Task: estimate the r²SCAN+rVV10 with HSE06 band edges result for Pb(110)/single-layer MoS2 (remark: this method failed a lab check: a barrier's change between two contacts, against spectra).
Answer: n-SBH 0.285 eV and p-SBH 1.79 eV

Q: What does r²SCAN+rVV10 with HSE06 band edges give for body-centered cubic Na(111) on rhombohedral CaGa2As2(10-14), coincidence cell 2 (remark: this method failed a lab check: a barrier's change between two metals on one substrate)?
A: The n-SBH is 0.735 eV and the p-SBH is -0.332 eV.

Q: What does r²SCAN+rVV10 with HSE06 band edges give for orthorhombic NiSi(011) on orthorhombic CaNb2O4(011) (remark: this method failed a lab check: a barrier's change between two metals on one substrate)?
A: The n-SBH is 1.56 eV and the p-SBH is 0.530 eV.

Task: estimate the r²SCAN with HSE06 band edges result for Ag/InAlAs2(110) (remark: this method failed a lab check: a barrier's change between two contacts on one III–V crystal; this method failed a lab check: a barrier's change between two nitrides or other such compounds on Si or Ge).
Answer: n-SBH 0.685 eV and p-SBH 0.675 eV